| Compound | Space group | Theory | Result |
|---|---|---|---|
| NiIrGe$_{2}$ | Pmn2$_{1}$ | r²SCAN | imaginary part of the interband dielectric function at 0.5 eV 4.9; imaginary part of the interband dielectric function at 0.75 eV 12; imaginary part of the interband dielectric function at 1 eV 24; imaginary part of the interband dielectric function at 1.25 eV 30; imaginary part of the interband dielectric function at 1.5 eV 28; imaginary part of the interband dielectric function at 2 eV 22 |
| Y4BeI5 | C2/m | r²SCAN+rVV10 | imaginary part of the interband dielectric function at 3 eV 3.7; imaginary part of the interband dielectric function at 5 eV 3.1 |
| Sr$_{3}$La$_{2}$Pt$_{4}$Zn$_{2}$ | P$\bar{3}$m1 | r²SCAN+rVV10 | imaginary part of the interband dielectric function at 0.5 eV 86; imaginary part of the interband dielectric function at 0.75 eV 42; imaginary part of the interband dielectric function at 1 eV 25; imaginary part of the interband dielectric function at 1.25 eV 19; imaginary part of the interband dielectric function at 1.5 eV 18; imaginary part of the interband dielectric function at 2 eV 13 |
| SrRuGa$_{2}$ | R$\bar{3}$m | r²SCAN | imaginary part of the interband dielectric function at 3 eV 4.5; imaginary part of the interband dielectric function at 5 eV 4.5 |
| TiW2Si6 | C222 | r²SCAN | imaginary part of the interband dielectric function at 3 eV 19; imaginary part of the interband dielectric function at 5 eV 24 |
| CaNi2RuGa4 | R-3m | r²SCAN | imaginary part of the interband dielectric function at 3 eV 8.0; imaginary part of the interband dielectric function at 5 eV 9.1 |
| BaCaPd4In2 | P-6m2 | r²SCAN | imaginary part of the interband dielectric function at 0.5 eV 80; imaginary part of the interband dielectric function at 0.75 eV 27; imaginary part of the interband dielectric function at 1 eV 13; imaginary part of the interband dielectric function at 1.25 eV 7.1; imaginary part of the interband dielectric function at 1.5 eV 5.2; imaginary part of the interband dielectric function at 2 eV 8.1 |
| WCoP | Pnma | r²SCAN | imaginary part of the interband dielectric function at 3 eV 19; imaginary part of the interband dielectric function at 5 eV 13 |
| RbPtPb | C2/m | r²SCAN | imaginary part of the interband dielectric function at 0.5 eV 44; imaginary part of the interband dielectric function at 0.75 eV 27; imaginary part of the interband dielectric function at 1 eV 16; imaginary part of the interband dielectric function at 1.25 eV 11; imaginary part of the interband dielectric function at 1.5 eV 9.6; imaginary part of the interband dielectric function at 2 eV 6.2 |
| Sc$_{2}$SnS | R$\bar{3}$m | r²SCAN | imaginary part of the interband dielectric function at 3 eV 8.2; imaginary part of the interband dielectric function at 5 eV 8.7 |
| ScZrFeRu | F$\bar{4}$3m | r²SCAN | imaginary part of the interband dielectric function at 3 eV 22; imaginary part of the interband dielectric function at 5 eV 11 |
| Ag$_{3}$Sn$_{4}$ | C2/m | r²SCAN | imaginary part of the interband dielectric function at 0.5 eV 106; imaginary part of the interband dielectric function at 0.75 eV 71; imaginary part of the interband dielectric function at 1 eV 50; imaginary part of the interband dielectric function at 1.25 eV 36; imaginary part of the interband dielectric function at 1.5 eV 27; imaginary part of the interband dielectric function at 2 eV 16 |
| NbPd$_{14}$Zn | P4/mmm | r²SCAN | imaginary part of the interband dielectric function at 3 eV 13; imaginary part of the interband dielectric function at 5 eV 5.7 |
| Tl$_{5}$Ca$_{3}$Cl$_{12}$ | P$\bar{6}$2m | r²SCAN+rVV10 | imaginary part of the interband dielectric function at 0.5 eV 4.7; imaginary part of the interband dielectric function at 0.75 eV 0.94; imaginary part of the interband dielectric function at 1 eV 0.23; imaginary part of the interband dielectric function at 1.25 eV 0.35; imaginary part of the interband dielectric function at 1.5 eV 0.60; imaginary part of the interband dielectric function at 2 eV 0.44 |
| Sc$_{2}$TaRh$_{3}$ | Cmmm | r²SCAN | imaginary part of the interband dielectric function at 3 eV 12; imaginary part of the interband dielectric function at 5 eV 14 |
| Sr$_{2}$PdCu$_{4}$Ge$_{3}$ | P$\bar{4}$m2 | r²SCAN | imaginary part of the interband dielectric function at 0.5 eV 73; imaginary part of the interband dielectric function at 0.75 eV 37; imaginary part of the interband dielectric function at 1 eV 27; imaginary part of the interband dielectric function at 1.25 eV 17; imaginary part of the interband dielectric function at 1.5 eV 16; imaginary part of the interband dielectric function at 2 eV 12 |
| filled skutterudite BaIr$_{4}$As$_{12}$ | - | r²SCAN | imaginary part of the interband dielectric function at 0.5 eV 32; imaginary part of the interband dielectric function at 0.75 eV 20; imaginary part of the interband dielectric function at 1 eV 12; imaginary part of the interband dielectric function at 1.25 eV 5.8; imaginary part of the interband dielectric function at 1.5 eV 3.5; imaginary part of the interband dielectric function at 2 eV 5.1 |
| YPTe | Pnma | r²SCAN | imaginary part of the interband dielectric function at 0.5 eV 11; imaginary part of the interband dielectric function at 0.75 eV 6.4; imaginary part of the interband dielectric function at 1 eV 4.3; imaginary part of the interband dielectric function at 1.25 eV 6.0; imaginary part of the interband dielectric function at 1.5 eV 5.9; imaginary part of the interband dielectric function at 2 eV 10 |
| Ba2MgAu3Al4 | P-4m2 | r²SCAN | imaginary part of the interband dielectric function at 0.5 eV 74; imaginary part of the interband dielectric function at 0.75 eV 38; imaginary part of the interband dielectric function at 1 eV 23; imaginary part of the interband dielectric function at 1.25 eV 20; imaginary part of the interband dielectric function at 1.5 eV 22; imaginary part of the interband dielectric function at 2 eV 14 |
| MnCo$_{2}$InC | P4/mmm | r²SCAN | imaginary part of the interband dielectric function at 0.5 eV 44; imaginary part of the interband dielectric function at 0.75 eV 30; imaginary part of the interband dielectric function at 1 eV 22; imaginary part of the interband dielectric function at 1.25 eV 20; imaginary part of the interband dielectric function at 1.5 eV 17; imaginary part of the interband dielectric function at 2 eV 17 |
| PrOs4P12 | Im-3 | r²SCAN | imaginary part of the interband dielectric function at 3 eV 11; imaginary part of the interband dielectric function at 5 eV 20 |
| La2Zn4Ge3Si | P-4m2 | r²SCAN | imaginary part of the interband dielectric function at 0.5 eV 35; imaginary part of the interband dielectric function at 0.75 eV 39; imaginary part of the interband dielectric function at 1 eV 36; imaginary part of the interband dielectric function at 1.25 eV 27; imaginary part of the interband dielectric function at 1.5 eV 30; imaginary part of the interband dielectric function at 2 eV 28 |
| LaIr$_{3}$Pd$_{2}$ | P6/mmm | r²SCAN | imaginary part of the interband dielectric function at 3 eV 13; imaginary part of the interband dielectric function at 5 eV 7.6 |
| WRh3Zn2 | P4/mmm | r²SCAN | imaginary part of the interband dielectric function at 3 eV 16; imaginary part of the interband dielectric function at 5 eV 9.0 |
| Ca2MgZn7 | P-4m2 | r²SCAN | imaginary part of the interband dielectric function at 0.5 eV 62; imaginary part of the interband dielectric function at 0.75 eV 35; imaginary part of the interband dielectric function at 1 eV 18; imaginary part of the interband dielectric function at 1.25 eV 15; imaginary part of the interband dielectric function at 1.5 eV 18; imaginary part of the interband dielectric function at 2 eV 7.6 |
| CaRu$_{4}$P$_{3}$ | P4/mmm | r²SCAN | imaginary part of the interband dielectric function at 3 eV 12; imaginary part of the interband dielectric function at 5 eV 9.6 |
| CuNb$_{4}$C$_{2}$S$_{4}$ | P3m1 | r²SCAN+rVV10 | imaginary part of the interband dielectric function at 0.5 eV 34; imaginary part of the interband dielectric function at 0.75 eV 21; imaginary part of the interband dielectric function at 1 eV 13; imaginary part of the interband dielectric function at 1.25 eV 7.7; imaginary part of the interband dielectric function at 1.5 eV 7.1; imaginary part of the interband dielectric function at 2 eV 11 |
| NiRh4Ir5 | P4/mmm | r²SCAN | imaginary part of the interband dielectric function at 0.5 eV 152; imaginary part of the interband dielectric function at 0.75 eV 83; imaginary part of the interband dielectric function at 1 eV 58; imaginary part of the interband dielectric function at 1.25 eV 47; imaginary part of the interband dielectric function at 1.5 eV 43; imaginary part of the interband dielectric function at 2 eV 35 |
| Re$_{2}$P | Pnma | r²SCAN | imaginary part of the interband dielectric function at 0.5 eV 26; imaginary part of the interband dielectric function at 0.75 eV 17; imaginary part of the interband dielectric function at 1 eV 12; imaginary part of the interband dielectric function at 1.25 eV 14; imaginary part of the interband dielectric function at 1.5 eV 19; imaginary part of the interband dielectric function at 2 eV 25 |
| Rh$_{2}$AsTe | P4mm | r²SCAN+rVV10 | imaginary part of the interband dielectric function at 0.5 eV 11; imaginary part of the interband dielectric function at 0.75 eV 13; imaginary part of the interband dielectric function at 1 eV 14; imaginary part of the interband dielectric function at 1.25 eV 12; imaginary part of the interband dielectric function at 1.5 eV 9.1; imaginary part of the interband dielectric function at 2 eV 15 |
| LaMg$_{2}$Ir$_{2}$ | I4/mmm | r²SCAN | imaginary part of the interband dielectric function at 3 eV 17; imaginary part of the interband dielectric function at 5 eV 5.6 |
| Y$_{3}$Pt$_{2}$Si$_{2}$ | Cmcm | r²SCAN | imaginary part of the interband dielectric function at 3 eV 8.0; imaginary part of the interband dielectric function at 5 eV 9.6 |